First-principles data

| crystal | theory | stretched Si-H bond length in the TS geometry (bond breaking) [Å] | H–I distance in the transition state, forming bond [Å] | ν‡ (magnitude of the imaginary frequency, fixed slab) [cm-1] | net adsorbate charge at the transition state from Bader analysis [e] | zero-point energy correction to the forward activation energy [eV] |
|---|---|---|---|---|---|---|
| step SiH4* + I* → SiH3* + HI* on the Si-terminated (112) facet of the tetragonal phase of MoSi2 | rev-vdW-DF2 | 1.88 | 1.94 | 582 | -0.16 | -0.11 |